First-principles data

Q: What does r2SCAN+rVV10 give for Ti at the CSL interface of Ir(111) with two graphene layers (ground-state site, one solute per 0.83 nm², 13:16 surface-cell ratio, relative rotation 13.9°, graphene under -0.5% and -0.5% strain) (remark: an idealized interface, with no sites tried inside the graphene)?
A: The distance from the Ti solute to the nearest Ir atom is 2.61 Å, the Bader charge of the titanium solute is 1.63 e, the on-site moment of the Ti solute by Hirshfeld population analysis is 0.00 μ_B and the site volume of the Ti solute from Voronoi tessellation is 13.7 Å^3.

Task: estimate the r2SCAN + a Boltzmann size-effect model result for Nb3B4 (Immm) ((011) top surface, current along [100], single crystal with fully diffuse surfaces) (remark: not checked against measurements; its bulk resistivity comes from a calculation that missed its lab check).
Answer: film resistivity ρ at t = 5 nm, T = 295 K 17.8 μΩ-cm, film resistivity ρ at t = 10 nm, T = 295 K 12.8 μΩ-cm and film resistivity ρ at t = 20 nm, T = 295 K 10.2 μΩ-cm

Q: What does r²SCAN give for the Hf(Si)–Mg(Si) complex in β-N4Si3 (net spin moment: 1 μB for charge -1, 0 μB for charge -2) (remark: from an extrapolated curve; such values missed their lab check)?
A: The relaxation energy in charge state -1, from the equilibrium geometry of charge state -2 is 0.58 eV and the Huang–Rhys factor for lattice relaxation after the charge-state change -2 → -1, evaluated in charge state -1 is 10.

Task: estimate the optB88-vdW//rev-vdW-DF2 result for CH3CH2OH on CH3-precovered Ru(0001) (5.9 CH3/nm²) (in-plane cell area 1.02 nm²) (remark: the same calculation in rev-vdW-DF2 missed its lab check on clean surfaces; it binds differently on the clean surface).
Answer: change in adsorption energy relative to the clean surface (positive = weaker binding) 0.19 eV

Task: estimate the PW6B95-D3(BJ)//ωB97X-D3(BJ) result for the pre-reaction complex of the gas-phase ligand exchange BBr(CH3)2 + Al(CH3)3 → B(CH3)3 + Al(CH3)2Br (singlet state) (remark: not checked against measurements).
Answer: relative enthalpy ΔH at 298 K (isolated reactants taken as zero) -31.8 kJ/mol

Task: estimate the HSE06-D3(BJ)//r2SCAN+rVV10 with a ωB97M-V cluster correction result for the etch step (*O)3SiF + HCl(g) + H2O(g) → (*O)2SiClF + *OH + H2O(g) (HCl breaking the Si-O back bond, with H2O as the proton's relay) on α-cristobalite SiO2(101) with 4.9 single silanols per nm² (1.63 nm² cell) (remark: not checked against measurements; a proton is already shared or passed in the adsorbed state).
Answer: pre-reaction coadsorption energy of the two molecules (negative values indicate binding) -1.27 eV

Q: What does PBEsol ΔSCF on r2SCAN+rVV10 geometries give for an I atom (bonded to Si; accepting an H bond from N) of intact adsorbed SiH2I2 on NH2/H-terminated Si(100)-(2×1) (one of each per dimer, all NH2 on the same side of the dimer row) (at a coverage of 0.85/nm²) (remark: its lab check passed, but had no case like this; at best metastable, as a reacted form is lower)?
A: The I 3d5/2 binding energy (referenced to the vacuum level of the adsorbate-free surface, calibrated to one measured line) is 623.08 eV.

Q: What does DD-r2SCAN give for the Ba(Hf)–F(O) complex in monoclinic HfO2 (P21/c) (O site with 3 Hf ligands, mean bond length 2.08 Å, net spin moment 1 μB when the charge is -2 and 0 μB when it is -3) (remark: it has rearranged away from the named sites; one charge is never the lowest (negative U))?
A: The mass-weighted structural difference ΔQ = (Σ mi ΔR_i²)^½ between charge states -2 and -3 is 2.39 amu^½ Å and the largest atom displacement on changing charge state, -2/-3 is 0.12 Å.

Task: estimate the r2SCAN+rVV10//rev-vdW-DF2 result for the reaction ScI* → Sc* + I* on Sc/Si-terminated ScSi(010) (axes c < a < b) (remark: this method puts whole depositions too far uphill).
Answer: reaction energy for separately adsorbed reactants and products 0.53 eV

Q: What does PBE0-D3(BJ)//ωB97X-D3(BJ) give for the pre-reaction complex of the gas-phase ligand exchange Nb(C2H5)F4 + Zn(C2H5)2 → Nb(C2H5)2F3 + Zn(C2H5)F (singlet state) (remark: not checked against measurements)?
A: The relative enthalpy ΔH at 298 K (isolated reactants taken as zero) is -13.6 kJ/mol.

Q: What does r2SCAN+rVV10 give for a 6-atom Fe cluster on the bare GaN(10-10) surface (lowest-energy structure found, unreacted with the surface) (remark: this method missed its lab check; a larger cell may hold a lower, longer shape; rests on an intact structure that is metastable against reacting with the surface; the flat form isn't level)?
A: The energy to split into supported clusters of 4 and 2 atoms is 1.31 eV.

Q: What does HSE give for Nb(Al) in cubic AlAs4In3 (P-43m) (alloy with an ordered atomic arrangement)?
A: The zero-phonon energy for electron capture at a centre of charge +1 is 0.53 eV, the structural relaxation energy after a defect of charge +1 captures an electron is 0.12 eV, the average vibrational quantum for electron capture by a centre of charge +1 is 25 meV, the lower bound on the Huang–Rhys factor S for electron capture in charge state +1 is 4.7, the classical electron capture barrier for charge state +1 is 0.37 eV and the peak emission energy Eem for electron capture at charge +1 (if radiative) is 0.42 eV.

Q: What does ωB97M-V//r2SCAN+rVV10 give for the reaction Zr(NMe2)* + 3 F* → Zr vacancy + ZrF3(NMe2)(g) at a top Zr atom (originally bonded to 6 F; already out on the surface, 6.4 Å from its lattice site) on fluorine-terminated m-ZrO2(-111) with a F surface density of 18.0 nm⁻² (reconstructed surface, 1.33 nm² cell) (remark: not checked against measurements; includes a rearrangement of the surface; the surface has many rebuilt forms, and lower ones may exist; the surface is metastable, as it has a lower form)?
A: The ΔE_des of the etch product is 2.99 eV.

Q: What does r2SCAN+rVV10 give for one CH4 molecule in a-GeSe2 (site of lowest insertion energy in one supercell, nearest atom of the unperturbed glass 3.61 Å from its center, tightest contact H–Se 3.09 Å) (remark: not checked against measurements; a learned potential made the glass)?
A: The incorporation energy relative to the isolated gas species (negative if bound) is -0.30 eV and the zero-point energy correction to the solution energy is 0.03 eV.

Q: What does r2SCAN+rVV10 give for Ge(111), with one Cl on each top Ge atom, after adsorbing 4.8 Cl per nm² (1.25 nm² cell) (remark: a rebuilt layer, which a real surface needn't reach; this method missed its lab check on level shifts)?
A: The surface-modification-induced change in vacuum level relative to the electrostatic potential at the slab center is 0.00 eV.

Task: estimate the r2SCAN-D4//ωB97X-D3(BJ) result for an intermediate complex in the ligand exchange Sc(CH3)2Cl + Al(CH3)3 → Sc(CH3)3 + Al(CH3)2Cl in the gas phase (on the singlet surface, new bonds made with the old ones still present) (remark: not checked against measurements).
Answer: relative enthalpy ΔH at 298 K (isolated reactants taken as zero) -147.3 kJ/mol

Q: What does r2SCAN+rVV10 give for rock salt AlN with Ca on 25% of the cation sites and Sn on 25% of the cation sites (stress-free, one quasi-random Al24Ca12Sn12N48 cell)?
A: The mean Bader charge on Al atoms is 2.49 e, the mean Bader charge on Sn atoms is 2.10 e, the mean Bader charge on Ca atoms is 1.43 e and the mean Bader charge on N atoms is -2.13 e.

Task: estimate the DD-PBE0 on HSE06 geometries result for the C(Si)–Mg(Si) complex in 4H-CSi (4H polytype, charge -1, spin 1/2, on the quasi-cubic site of Si and the quasi-cubic site of Si, about C1 symmetry, nucleus: Mg with 4 C at 2.07 to 2.26 Å, part of the defect, 2.26 Å from the atom with the most spin) (remark: the isotropic part lacks core polarization).
Answer: ²⁵Mg Fermi contact term a_iso 4.40 MHz and ²⁵Mg axial hyperfine parameter b (A∥ = a + 2b) -3.03 MHz

Task: estimate the r²SCAN result for GaP (F-43m) with Si on 3.12% of the P sites (7.7×10²⁰ cm⁻³) (periodic array of neutral dopants, at the undoped r2SCAN lattice, no spin-orbit coupling) (remark: not checked against measurements).
Answer: rms hole–defect scattering matrix element of the dopant multiplied by supercell volume Ω, for q = 0.58 Å⁻¹ at 0.27 eV from the valence band maximum 94 eV Å³

Task: estimate the rev-vdW-DF2 result for the reaction TaBr5* → TaBr4* + Br* on Si-terminated TaSi2(10-12) precovered with 6.5 Br per nm² (in-plane cell area 1.53 nm²) (remark: this method missed its lab check on clean surfaces' barriers; the clean surface was searched harder than the layer; only an estimate, as no saddle converged; it binds differently on the clean surface).
Answer: transition-state energy relative to that on the clean surface, both referenced to the gas phase 2.94 eV

Q: What does LAK on r2SCAN geometries give for an O atom (bonded to 2 In, 1 Ga and 1 Zn; 3.57 Å from the defect) at interstitial H (charge -1; as H on metal; nearest metals Ga at 1.7 Å, Zn at 2.2 Å, In at 2.2 Å, Zn at 2.8 Å and In at 3.1 Å) in amorphous multicomponent oxide with In, Ga and Zn cations in a mole ratio of 1:1:2 (remark: such values missed their lab check; a learned potential made the glass; usually not the lowest form at this charge)?
A: The C_Q(¹⁷O) is 3.32 MHz.

Q: What does PBE0-D3(BJ)//ωB97X-D3(BJ) give for the gas-phase ligand exchange Al(C2H5)3 + SiCl(CH3)3 → Al(C2H5)2Cl + Si(CH2CH3)(CH3)3 (remark: not checked against measurements)?
A: The ΔH_rxn at 298 K is -67.1 kJ/mol.

Task: estimate the RPBE-D3//r2SCAN+rVV10 result for octafluorocyclobutane adsorbed on a free monolayer of WS2 (molecular adsorption, coverage 0.72 nm⁻²) (remark: not checked against measurements).
Answer: Ead (negative values indicate attraction to the surface) -0.24 eV

Q: What does rev-vdW-DF2 give for hydrogen adatom on CH2CHCH2-precovered iridium (211) (1.8 × 10¹⁴ CH2CHCH2 per cm²) (in-plane cell area 1.09 nm²)?
A: The q_Bader(ads) is -0.17 e, the adsorption-induced work function change is 0.15 eV and the highest harmonic vibrational frequency of the adsorbate is 1391 cm^-1.